tetragonal CaO$_2$ (space group I4/mmm, #139)
functional: r²SCANh, of the electrons alone, at long wavelengths
birefringence Δn: 0.060
refractive index (RI): 1.751
measured: refractive index 1.895 (tetragonal, at 589 nm)